Calculated properties

- BaPdP (P63/mmc): vdW-DF-cx density of electronic states g(E) within roughly 0.2 eV on either side of the Fermi level 0.680 states/eV per atom
- monoclinic Ti6CSe2 (C2/m): SevenNet-l3i5 (machine-learned potential) frequency of the lowest Γ-point optical mode (negative values denote imaginary frequencies) 96.09 cm^-1
- trigonal Mg5HgS4Se2 (P3m1), -1.5% biaxial strain in the (11-20) plane: HSE06 (11-20) out-of-plane strain 1.633 %
- hexagonal zirconium ruthenium silicide (ZrRuSi) (P-62m): LDA calculated band gap 0.00 eV; vs expt.: band gap 0 eV (Fe2P type, a metal, no gap)